Q: What does HSE give for a pair made of N incorporated on the O sublattice and an interstitial H atom in cubic Y2O3 (charge +1, spin 1/2, about C1 symmetry, nucleus: Y with 5 O at 2.19 to 2.34 Å, 1 N at 2.40 Å and 1 H at 2.66 Å, 2.4 Å from the atom with the most spin) (remark: this charge is never the stable one; the isotropic part lacks core polarization)?
A: The ⁸⁹Y principal hyperfine coupling constant (smallest in magnitude) is 3.43 MHz, the intermediate-magnitude principal value of the ⁸⁹Y hyperfine tensor is 5.80 MHz and the yttrium-89 principal hyperfine coupling of greatest magnitude is 6.34 MHz.